harmonic transition-state theory on RPBE//rev-vdW-DF2 predicts that the reaction Ta(CO)* → Ta* + CO* on N-terminated ε-TaN(10-11) has a log10 k_fwd (s⁻¹) at 200 °C of 1.8, a log10 k_fwd (s⁻¹) at 300 °C of 3.9 and a log10 k_fwd (s⁻¹) at 400 °C of 5.4.
harmonic transition-state theory on rev-vdW-DF2 predicts that breakdown of CH3OH* into CH3* and OH* on an Mo(110) surface carrying a preadsorbed F layer of 10.7 atoms per nm² (surface cell area 1.12 nm²) (remark: this method missed its lab check on clean surfaces' barriers; the layer rearranges into a lower form than its reference; the layer has a lower arrangement that the search missed; counts from the reactant's rearranged layer; the top may be too high, as its layer is in a higher form than the reactant's) has a log10 k_fwd (s⁻¹) at 200 °C of 2.5, a log10 k_fwd (s⁻¹) at 300 °C of 4.6 and a log10 k_fwd (s⁻¹) at 400 °C of 6.1.
harmonic transition-state theory on r2SCAN+rVV10//rev-vdW-DF2 gives RuO(OH)* dissociation to RuO2* + H* at the (10-15) surface of ruthenium (remark: the same calculation in rev-vdW-DF2 missed its lab check on barriers) a log10 k_fwd (s⁻¹) at 200 °C of 5.6, a log10 k_fwd (s⁻¹) at 300 °C of 6.9, a log10 k_fwd (s⁻¹) at 400 °C of 7.8 and a log10(k_rev/s⁻¹) at 300 °C, per site at unit coverages of 3.5.
harmonic transition-state theory on optB88-vdW//rev-vdW-DF2 gives the reaction of adsorbed NH with adsorbed O to give adsorbed OH and adsorbed N on the Si-terminated (112) surface of tetragonal MoSi2 (remark: the same calculation in rev-vdW-DF2 missed its lab check on barriers) a common logarithm of the rate constant of the forward reaction in s⁻¹ per site, at 200 °C and unit coverages of 6.6, a common logarithm of the rate constant of the forward reaction in s⁻¹ per site, at 300 °C and unit coverages of 7.8 and a common logarithm of the rate constant of the forward reaction in s⁻¹ per site, at 400 °C and unit coverages of 8.6.
harmonic transition-state theory on rev-vdW-DF2 predicts that the decomposition of chemisorbed or physisorbed AlBrCl2 to surface-bound AlBrCl and Cl on Al/Sc-terminated Al3Sc(111) (remark: this method missed its lab check on barriers) has a log10 k_fwd (s⁻¹) at 200 °C of 10.6, a log10 k_fwd (s⁻¹) at 300 °C of 11.0, a log10 k_fwd (s⁻¹) at 400 °C of 11.2, a log10(k_rev/s⁻¹) at 300 °C, per site at unit coverages of 9.8 and a log10 of the reactive sticking coefficient at 300 °C of 0.0.
harmonic transition-state theory on optB88-vdW//rev-vdW-DF2 predicts that CF2C(O)CC(CF3)O_ads → CF3C(O)CC(CF)O_ads + F_ads on aluminum-terminated theta-phase CuAl2(001) (remark: the same calculation in rev-vdW-DF2 missed its lab check on barriers; the surface itself rearranges) has a log10 k_fwd (s⁻¹) at 200 °C of 9.7, a log10 k_fwd (s⁻¹) at 300 °C of 10.2, a log10 k_fwd (s⁻¹) at 400 °C of 10.6 and a log10(k_rev/s⁻¹) at 300 °C, per site at unit coverages of -7.3.
harmonic transition-state theory on r2SCAN+rVV10//rev-vdW-DF2 gives the reaction Ti(CH3)2Cp2* → Ti(cyclo[CCHCHCHCH])(CH3)2(Cp)* + H* on Si-terminated C54-TiSi2(111) precovered with 17.6 Ti per nm² (1.82 nm² cell) (remark: the same calculation in rev-vdW-DF2 missed its lab check on clean surfaces' barriers; the program warned about an electronic state; it may split as it lands; may include the slab's own magnetism; the barrier may be too low, as DFT didn't follow the whole path; may be too fast, as any rise to the separated fragments isn't counted) a log10 k_fwd (s⁻¹) at 200 °C of 13.0, a log10 k_fwd (s⁻¹) at 300 °C of 13.1 and a log10 k_fwd (s⁻¹) at 400 °C of 13.1.
harmonic transition-state theory on rev-vdW-DF2 predicts that the decomposition of chemisorbed or physisorbed AlCl3 to surface-bound AlCl2 and Cl on Al/Ir-terminated IrAl(110) (remark: this method missed its lab check on barriers; the saddle is mainly another motion than the bond's breaking) has a log10 k_fwd (s⁻¹) at 200 °C of 10.0, a log10 k_fwd (s⁻¹) at 300 °C of 10.5, a log10 k_fwd (s⁻¹) at 400 °C of 10.8, a log10(k_rev/s⁻¹) at 300 °C, per site at unit coverages of 9.7 and a log10 of the reactive sticking coefficient at 300 °C of 0.0.
harmonic transition-state theory on optB88-vdW//rev-vdW-DF2 gives COOH* → CO* + OH* on Ir(211) (remark: the same calculation in rev-vdW-DF2 missed its lab check on barriers) a log10 k_fwd (s⁻¹) at 200 °C of 9.6, a log10 k_fwd (s⁻¹) at 300 °C of 10.3, a log10 k_fwd (s⁻¹) at 400 °C of 10.8 and a log10(k_rev/s⁻¹) at 300 °C, per site at unit coverages of 0.0.
harmonic transition-state theory on rev-vdW-DF2 predicts that the reaction Rh(cod)(Cp)* → Rh(cyclo[CCH2CH2CHCHCH2CH2CH])(Cp)* + H* on Rh(211) (cod: 1,5-cyclooctadiene) (remark: this method missed its lab check on barriers) has a log10 k_fwd (s⁻¹) at 200 °C of 10.4, a log10 k_fwd (s⁻¹) at 300 °C of 10.9, a log10 k_fwd (s⁻¹) at 400 °C of 11.2, a log10(k_rev/s⁻¹) at 300 °C, per site at unit coverages of -4.1 and a log10 of the reactive sticking coefficient at 300 °C of 0.0.
harmonic transition-state theory on rev-vdW-DF2 predicts that I abstraction from SiI3N(C(CH3)(NCH3))(CH3)* by the Si-terminated CoSi2(111) surface to give SiI2N(C(CH3)(NCH3))(CH3)* and I* (remark: this method missed its lab check on barriers; a lower, chelated state may have been missed) has a log10 k_fwd (s⁻¹) at 200 °C of 10.6, a log10 k_fwd (s⁻¹) at 300 °C of 11.0 and a log10 k_fwd (s⁻¹) at 400 °C of 11.3.
harmonic transition-state theory on optB88-vdW//rev-vdW-DF2 predicts that the dissociation step *CNC → *CN + *C on the (0001) facet of Co (remark: the same calculation in rev-vdW-DF2 missed its lab check on barriers) has a log10 k_fwd (s⁻¹) at 200 °C of 8.9, a log10 k_fwd (s⁻¹) at 300 °C of 9.7, a log10 k_fwd (s⁻¹) at 400 °C of 10.3 and a log10(k_rev/s⁻¹) at 300 °C, per site at unit coverages of 3.4.
harmonic transition-state theory on optB88-vdW//rev-vdW-DF2 predicts that the reaction Ti(CH3CH(CH3)O)2(NH)* → Ti(CH3CH(CH3)OH)(CH3CH(CH3)O)N* on N/Ti-terminated TiN(100) (remark: the same calculation in rev-vdW-DF2 missed its lab check on barriers) has a log10 k_fwd (s⁻¹) at 200 °C of -7.8, a log10 k_fwd (s⁻¹) at 300 °C of -4.3, a log10 k_fwd (s⁻¹) at 400 °C of -1.9 and a log10(k_rev/s⁻¹) at 300 °C of 10.6.
harmonic transition-state theory on optB88-vdW//rev-vdW-DF2 gives SiCl3CH3(ads) → SiCl2CH3(ads) + Cl(ads) on Si-terminated IrSi(011) (axes b < a < c) (remark: the same calculation in rev-vdW-DF2 missed its lab check on barriers; further bonds break past the saddle) a log10 k_fwd (s⁻¹) at 200 °C of 2.1, a log10 k_fwd (s⁻¹) at 300 °C of 3.8, a log10 k_fwd (s⁻¹) at 400 °C of 5.0, a log10(k_rev/s⁻¹) at 300 °C, per site at unit coverages of -8.1 and a log10 of the reactive sticking coefficient at 300 °C of -7.6.
harmonic transition-state theory on RPBE//rev-vdW-DF2 predicts that the surface step cyclo[CH(SiI3)CHCHCHCH]* → cyclo[CH(SiI2)CHCHCHCH]* + I* on the Ru/Si-terminated CsCl-type RuSi(110) surface has a log10 k_fwd (s⁻¹) at 200 °C of 4.1, a log10 k_fwd (s⁻¹) at 300 °C of 5.6, a log10 k_fwd (s⁻¹) at 400 °C of 6.6, a log10(k_rev/s⁻¹) at 300 °C, per site at unit coverages of -5.1 and a log10 of the reactive sticking coefficient at 300 °C of -15.3.
harmonic transition-state theory on rev-vdW-DF2 gives the reaction SiClF3* → SiF3* + Cl* on Si-terminated NbSi2(10-12) (remark: this method missed its lab check on barriers) a log10 k_fwd (s⁻¹) at 200 °C of 7.2, a log10 k_fwd (s⁻¹) at 300 °C of 8.1, a log10 k_fwd (s⁻¹) at 400 °C of 8.7, a log10(k_rev/s⁻¹) at 300 °C, per site at unit coverages of 0.0 and a log10 of the reactive sticking coefficient at 300 °C of -5.5.
harmonic transition-state theory on RPBE//rev-vdW-DF2 gives AlF3* → AlF2* + F* on the Al-terminated RuAl(100) surface a log10 k_fwd (s⁻¹) at 200 °C of 1.3, a log10 k_fwd (s⁻¹) at 300 °C of 3.4, a log10 k_fwd (s⁻¹) at 400 °C of 4.9, a log10(k_rev/s⁻¹) at 300 °C, per site at unit coverages of 7.7 and a log10 of the reactive sticking coefficient at 300 °C of 0.0.
harmonic transition-state theory on optB88-vdW//rev-vdW-DF2 predicts that H–N bond scission in NH* to give H* and N* on Al-terminated γ-TiAl(110) (remark: the same calculation in rev-vdW-DF2 missed its lab check on barriers) has a log10 k_fwd (s⁻¹) at 200 °C of 4.5, a log10 k_fwd (s⁻¹) at 300 °C of 6.0, a log10 k_fwd (s⁻¹) at 400 °C of 7.1 and a log10(k_rev/s⁻¹) at 300 °C, per site at unit coverages of -1.4.
harmonic transition-state theory on r2SCAN+rVV10//rev-vdW-DF2 gives the reaction C2* → 2 C* on Ni-terminated δ-Ni2Si(100) (axes b < a < c) (remark: the same calculation in rev-vdW-DF2 missed its lab check on barriers; the surface itself rearranges) a log10 k_fwd (s⁻¹) at 200 °C of -11.1, a log10 k_fwd (s⁻¹) at 300 °C of -6.9, a log10 k_fwd (s⁻¹) at 400 °C of -3.9 and a log10(k_rev/s⁻¹) at 300 °C, per site at unit coverages of 1.6.
harmonic transition-state theory on rev-vdW-DF2 predicts that WOI(ads) → WO(ads) + I(ads) on Si-terminated tetragonal WSi2(112) (remark: this method missed its lab check on barriers; the surface itself rearranges) has a log10 k_fwd (s⁻¹) at 200 °C of 6.3, a log10 k_fwd (s⁻¹) at 300 °C of 7.4, a log10 k_fwd (s⁻¹) at 400 °C of 8.1 and a log10(k_rev/s⁻¹) at 300 °C, per site at unit coverages of 8.2.
harmonic transition-state theory on optB88-vdW//rev-vdW-DF2 predicts that CHOH* decomposition to CH* + OH* on an Si-terminated PtSi(011) slab with axes labelled so that b < a < c (remark: the same calculation in rev-vdW-DF2 missed its lab check on barriers) has a log10 k_fwd (s⁻¹) at 200 °C of 4.6, a log10 k_fwd (s⁻¹) at 300 °C of 5.9 and a log10 k_fwd (s⁻¹) at 400 °C of 6.9.
harmonic transition-state theory on optB88-vdW//rev-vdW-DF2 predicts that the reaction AlH3(N(CH3)3)* → AlH2(N(CH3)3)* + H* on Al/Ni-terminated NiAl(110) precovered with 6.4 Cl per nm² (surface cell area 0.94 nm²) (remark: the same calculation in rev-vdW-DF2 missed its lab check on clean surfaces' barriers; the layer rearranges into a higher form than its reference, and a lower one may exist; the search may have missed a lower arrangement of the layer; may be too fast, as any rise to the separated fragments isn't counted) has a log10 k_fwd (s⁻¹) at 200 °C of 10.5, a log10 k_fwd (s⁻¹) at 300 °C of 11.0, a log10 k_fwd (s⁻¹) at 400 °C of 11.4 and a log10 of the probability of reaction per impinging gas molecule at 300 °C, provided the layer does not block it of 0.0.
harmonic transition-state theory on r2SCAN+rVV10//rev-vdW-DF2 gives the reaction RhCl(CO)2* → Rh(CO)2* + Cl* on Al/Rh-terminated RhAl(110) (remark: the same calculation in rev-vdW-DF2 missed its lab check on barriers; it probably has a faster way to split; no saddle was found on the path) a log10 k_fwd (s⁻¹) at 200 °C of 12.5, a log10 k_fwd (s⁻¹) at 300 °C of 12.8, a log10 k_fwd (s⁻¹) at 400 °C of 13.0, a log10(k_rev/s⁻¹) at 300 °C, per site at unit coverages of 5.6 and a log10 of the reactive sticking coefficient at 300 °C of 0.0.
harmonic transition-state theory on rev-vdW-DF2 gives the reaction Zn(dmap)* → Zn* + dmap* on Ni(111) (dmap: 1-dimethylamino-2-propoxide) (remark: this method missed its lab check on barriers) a log10 k_fwd (s⁻¹) at 200 °C of 6.6, a log10 k_fwd (s⁻¹) at 300 °C of 7.7, a log10 k_fwd (s⁻¹) at 400 °C of 8.5 and a log10(k_rev/s⁻¹) at 300 °C, per site at unit coverages of 7.0.